crystal & space group & case & method & remark & result \\
\hline
MnAsSe4 & C2/m & sheet, 1 layer & r²SCAN+rVV10 & - & density of states within about 0.2 eV of the Fermi level 0.324 states/eV per atom; spin polarisation near the Fermi level 1.61 %; largest spin moment on one atom 3.209 μB \\
Co2AgSn4 & R-3m & (10-11) surface, 3.6 Å film & r2SCAN meta-GGA & doubtful & density of states within about 0.2 eV of the Fermi level 0.730 states/eV per atom \\
Nb2TiSi2 (100) surface & P4/mbm, No. 127 & thickness t = 10.0 Å & r²SCAN+SOC & - & density of states within about 0.2 eV of the Fermi level 0.733 states/eV per atom \\
PtRh4 & I4/m, No. 87 & - & GGA-PBEsol & - & density of states within about 0.2 eV of the Fermi level 1.410 states/eV per atom; shear modulus (Hill average) 160.8 GPa; Young's modulus (Hill average) 408.3 GPa; elastic constant C11 484.4 GPa; elastic constant C12 186.9 GPa; elastic constant C13 214.5 GPa \\
Ta2TiTe4 (110) surface & C2/m, No. 12 & thickness t = 3.5 Å & GGA-PBEsol & - & density of states within about 0.2 eV of the Fermi level 1.139 states/eV per atom; spin polarisation near the Fermi level 46.67 %; largest spin moment on one atom 1.370 μB \\
BaSi & Pnma, No. 62 & - & GGA-PBEsol & - & density of states within about 0.2 eV of the Fermi level 0.308 states/eV per atom \\
CuLa3 (100) surface & Imm2, No. 44 & thickness t = 3.6 Å & r2SCAN meta-GGA & - & density of states within about 0.2 eV of the Fermi level 1.305 states/eV per atom \\
Z phase (CrNbN) & - & (110) slab, thickness t = 6.4 Å & optB88-vdW & - & density of states within about 0.2 eV of the Fermi level 0.610 states/eV per atom \\
La2Pd6Sn & P-3m1 & (10-11) surface, 11.6 Å film & mBEEF & - & density of states within about 0.2 eV of the Fermi level 0.508 states/eV per atom \\
Sc5AuAl4 & P4/mmm & - & HSEsol & doubtful & density of states within about 0.2 eV of the Fermi level 0.420 states/eV per atom \\
Mn2HfP2 (100) surface & I4/mmm, No. 139 & thickness t = 5.7 Å & HSE06 hybrid DFT & - & density of states within about 0.2 eV of the Fermi level 0.364 states/eV per atom; spin polarisation near the Fermi level -0.14 %; largest spin moment on one atom 3.773 μB \\
Ni2Co3Fe2 (100) surface & C2/m, No. 12 & thickness t = 7.7 Å & TM & - & density of states within about 0.2 eV of the Fermi level 0.867 states/eV per atom; spin polarisation near the Fermi level -63.62 %; largest spin moment on one atom 3.041 μB \\
TaNb2C2 & R-3m & - & vdW-DF3-opt1 & - & density of states within about 0.2 eV of the Fermi level 0.385 states/eV per atom \\
Mo4Zr (100) surface & I4/m, No. 87 & thickness t = 14.3 Å & GGA-PBEsol & - & density of states within about 0.2 eV of the Fermi level 0.799 states/eV per atom \\
PtIrW2 (110) surface & P4/mmm, No. 123 & thickness t = 9.6 Å & r2SCAN meta-GGA & doubtful & density of states within about 0.2 eV of the Fermi level 0.763 states/eV per atom \\
Au3Sc (100) surface & Pmmn, No. 59 & thickness t = 4.8 Å & WC & - & density of states within about 0.2 eV of the Fermi level 0.460 states/eV per atom \\